Cd2HgZnS4 [P-4m2], N substituting for S (next to 2 Cd and 2 Hg), 1 in 16 by PET-OMat-S (machine-learned potential) -> substitution energy 3.14 eV
KLi2As [R-3m], S substituting for As, 1 in 16 by DFT (r2SCAN) (remark: doubtful) -> substitution energy -0.52 eV
rhombohedral In5Ga3As8 [R3], Si replacing Ga, 1 in 6 by r2SCAN+SOC (remark: doubtful: it includes the strain energy of another functional's geometry) -> substitution energy 1.19 eV
monoclinic Zn2Sn2PSb3 [C2], In replacing Zn, 1 in 8 by hybrid DFT (HSE06) (remark: doubtful: it includes the strain energy of another functional's geometry) -> substitution energy 0.72 eV
V5BGe3 [P63/mcm], C substituting for B, 1 in 4 by hybrid DFT (HSE06) -> substitution energy 0.60 eV
tetragonal Hf3Si2 [P4/mbm], Pt replacing Hf (4-fold site), 1 in 24 by TM (remark: doubtful: it includes the strain energy of another functional's geometry) -> substitution energy 0.09 eV
HfPtSi [Pnma], Ga substituting for Si, 1 in 8 by DFT (r2SCAN) -> substitution energy 0.68 eV
rhombohedral YCu3Se3 [R-3], Zn replacing Cu, 1 in 12 by PET-OMat-S (machine-learned potential) -> substitution energy 0.28 eV